Calculated properties

compound & space group & theory & remark & E$_{form}$ [eV atom⁻¹] \\
\hline
Al2 Co3 Ir3 & P$\bar{6}$m2, no. 187 & vdW-DF2 & doubtful & -0.29 \\
NbTaC2 & R-3m & vdW-DF-cx & - & -0.72 \\